Computed values

compound  case  functional  remark  initial-state part of the Ti 2p3/2 shift (relative to the substrate's own line) [eV]
clean anatase TiO2(101) surface  surface Ti atom (bonded to 5 O, and to C of the adsorbate; 0.7 Å below the adsorbate-free surface's top heavy atom) beside intact adsorbed AlMe3, coverage 0.86 × 10¹⁴ cm⁻²  r2SCAN ΔSCF on r2SCAN+rVV10 geometries  its lab check passed, but had no case like this; less sure for a transition metal in a compound  0.00